First-principles data

r²SCAN+rVV10 predicts that barium-doped Hf<sub>0.5</sub>Zr<sub>0.5</sub>O<sub>2</sub>, antipolar orthorhombic phase (Pbca), 6.25% of cation sites doped, 3.12% of oxygen sites vacant as compensation (lattice-matched to the polar phase's (111) plane under 0% biaxial strain, own minimum-energy orientation, cation disorder from a single Hf<sub>15</sub>Zr<sub>15</sub>Ba<sub>2</sub>O<sub>62</sub> SQS) has a unit-cell volume per cation site of 34.06 Å^3 and a mean in-plane stress (tensile positive) of 1.0 GPa.
r²SCAN + T-matrix and Boltzmann transport gives interstitial Ta in diamond cubic Si (space group Fd-3m) (charge +2, 3 unpaired electrons, no free-carrier scattering) (remark: this method missed its lab check on dopants that give free carriers; leaves out scattering by the defect's spin or reorientation; rough, as it's largely extrapolated to long waves) a lattice part of the thermal conductivity at room temperature with 1 × 10²¹ defects per cm³ of 13.8 W/m·K.
RPBE//rev-vdW-DF2 predicts that CuI adsorbate on Al-terminated θ-phase CuAl<sub>2</sub>(001) carrying 15.7 preadsorbed Al per nm² (surface cell area 1.46 nm²) (remark: the same calculation in rev-vdW-DF2 missed its lab check on clean surfaces; the surface itself rearranges; it may split as it lands) has an E<sub>ads</sub> (negative if bound) of -2.69 eV and a ΔE<sub>ads</sub> relative to the clean surface (positive = weaker adsorption) of -0.13 eV.
r²SCAN+rVV10 predicts that a shorted FeCAP made of (001)-oriented Pca21 Hf<sub>0.5</sub>Zr<sub>0.5</sub>O<sub>2</sub> and (111)-oriented, titanium-terminated TiN electrodes (8 cation planes thick, ordered alloy, rock-salt TiN strained to fit the film, abrupt single-domain model, polarization counted from cubic fluorite, with Y in place of all the outermost cations and 1/2 O removed for each outermost cation at its top interface, polarized toward the top interface, at the interface that the polarization points toward) (remark: not checked against measurements; the film reconstructed here) has a 2D density of O(film)···Ti(electrode) close contacts of 11.4 per nm², a shortest O(film)–Ti(electrode) distance of 2.09 Å, an average contact length d<sub>avg</sub> from oxygen in the film to titanium in the electrode of 2.17 Å, a 2D density of Y(film)···Ti(electrode) close contacts of 27.8 per nm², a shortest Y(film)–Ti(electrode) distance of 3.05 Å and an average contact length d<sub>avg</sub> from yttrium in the film to titanium in the electrode of 3.48 Å.
r²SCAN on r²SCAN+rVV10 geometries predicts that a C atom (in C9H17N2O3Zr; bonded to 2 H, N and O) of the adsorbed product of the step O-Zr(C5H5)(NMe2)2* + O3 → O-Zr(C5H5)(NMe2)(NMeCH2-OOOH)* (earlier: ZrCp(NMe2)3 binds at O-H and loses NMe2 as HNMe2) on (101)-oriented α-cristobalite SiO<sub>2</sub> with a single-silanol surface concentration of 4.9 × 10¹⁴ cm⁻² (surface coverage 0.61 nm⁻²) (remark: the product may have lower forms) has an initial-state Bader charge of C (no core hole) of 0.93 e and a Bader charge of C with the core hole (hole charge included) of -0.26 e.
harmonic transition-state theory on rev-vdW-DF2 gives the dissociation of adsorbed SiH<sub>2</sub>Cl<sub>2</sub> into adsorbed SiHCl<sub>2</sub> and H on the O-covered, Si-terminated Mo<sub>3</sub>Si(110) surface (17.0 O nm⁻²) (surface cell area 1.35 nm²) (remark: this method missed its lab check on clean surfaces' barriers; the surface itself rearranges; the layer rearranges into a lower form than its reference; it may split as it lands; the layer has a lower arrangement that the search missed; the barrier may be too high, as the path starts above the reactants' lowest state; counts from the reactant's rearranged layer; the top may be too high, as its layer is in a higher form than the reactant's; the search may have missed a lower arrangement of the layer; may include a further rebuilding of the surface) a log10 of the forward rate coefficient in s⁻¹ at 200 °C of -54.4, a log10 of the forward rate coefficient in s⁻¹ at 300 °C of -42.9 and a log10 of the forward rate coefficient in s⁻¹ at 400 °C of -34.8.
r²SCAN+rVV10 predicts that the reaction Ge-H* + SiCl4 → Ge-Cl* + SiHCl3 (ligand's swap with surface hydrogen) on H-terminated Ge(100)-(2×1) with one H per dimer atom (1.28 nm² surface cell) (remark: not checked against measurements) has a pre-reaction adsorption energy, negative when bound of -0.34 eV, a reaction energy from separated reactants to separated products of 0.08 eV, a reaction energy to the adsorbed product state, referenced to the separated reactants, before desorption of -0.22 eV and an E<sub>des</sub> of the gaseous product of 0.30 eV.
DFT-r2SCAN gives an O atom (bonded to 2 In and 1 Zn; 1.80 Å from the defect) at an O vacancy with one H 4.2 Å away (charge +1; as H on metal; the missing O was bonded to 3 In and 1 Zn; the metals nearest to the vacant site are In at 2.0 Å, In at 2.3 Å, In at 2.5 Å, Zn at 2.6 Å and Zn at 2.6 Å) in amorphous In-Zn-O with In:Zn = 1:1 (remark: such values missed their lab check; a learned potential made the glass) a ¹⁷O C_Q of 4.14 MHz and an asymmetry η<sub>Q</sub> of the quadrupole coupling tensor of 0.52.
DFT-r2SCAN gives interstitial H (charge -1) in amorphous InGaZnO_x (In/Ga/Zn molar ratio 2/3/1) (remark: not checked against measurements; a learned potential made the glass; without the cell's charged background, about 0.2 eV higher per unit of positive charge; with the core hole its sign may differ; some sites aren't minima in HSE06; some sites include a lasting rearrangement of the glass; most sites probably have a lower form) an initial-state O 1s core-level shift (CLS) in binding energy versus the same atoms in the pristine host, averaged first over O within a 4 Å radius of the defect and then over 32 defect sites of -0.09 eV, a lowest of 32 per-site averages of the initial-state O 1s XPS binding energy shift for oxygen within 4 Å of the defect, with respect to the same atoms in its absence of -0.25 eV and an initial-state O 1s core-level shift (CLS) in binding energy, averaged over O within a 4 Å radius of the defect versus the same atoms in the pristine host, highest among 32 defect sites of 0.21 eV.
r²SCAN+rVV10 predicts that Ga/Y co-doped rocksalt AlN with 16.7% Ga and 16.7% Y on the cation sites (fully relaxed, single Al<sub>32</sub>Ga<sub>8</sub>Y<sub>8</sub>N<sub>48</sub> SQS) (remark: this method missed its lab check) has a total energy relative to the wurtzite structure of 394.4 meV per formula unit.
DFT-r2SCAN gives H interstitial in amorphous In-Si-O (In:Si = 14:1) (remark: a learned potential made the glass; not checked against measurements; some of its traps are shallow in r2SCAN, and may ionise in a larger cell) a site-to-site standard deviation of the energy difference between the OH configuration with two adjacent trapped electrons and the hydride configuration (q = -1) of 0.32 eV.
DFT-HSE06 gives a Ga vacancy with added H near the interface of pseudomorphic Al0.25Ga0.75N on GaN(0001) (4.2 Å into the Al0.25Ga0.75N from interface 1, the Ga face, (0001), of GaN against Al0.25Ga0.75N) (remark: one site in one model; the defect moves or rebonds away from this site) a net spin magnetic moment in charge state +3 of 1 μB, a shortest bond distance from the H atom, to a neighbouring N, charge state +3 of 1.026 Å, a Q(H) from IAO analysis, charge state +3 of 0.29 e and a largest Hirshfeld atomic magnetic moment, on N, in charge state +3 of 0.51 μB.